Task: estimate the MACE-MPA-0 (machine-learned potential) result for Nb3Cr2Mo3 (Immm).
Answer: frequency of the lowest Γ-point optical mode (negative values denote imaginary frequencies) 101.0 cm⁻¹

Q: What does PBEsol give for tetragonal Al₅RhZr (P4/mmm, No. 123) (-0.8% biaxial strain in the (100) plane)?
A: The average DOS within approximately ±0.2 eV of the Fermi level is 0.327 states/eV per atom, the strain energy is 2.007 meV atom⁻¹ and the mean biaxial stress (tension positive) is -2.293 GPa.

Q: What does DD-RSH-CAM give for monoclinic Br₂ISc (C2/m, No. 12)?
A: The calculated band gap Eg is 4.80 eV.

Q: What does PBEsol give for V2W4C3N3 (P3m1) (on the lattice of Nb2W4C3N3)?
A: The average DOS within approximately ±0.4 eV of the Fermi level is 0.337 states/eV per atom, the Hill shear modulus is 201.1 GPa, the polycrystalline Young's modulus (Hill) is 482.4 GPa, the elastic stiffness c11 is 544.5 GPa, the elastic stiffness c12 is 128.2 GPa and the elastic stiffness c13 is 101.8 GPa.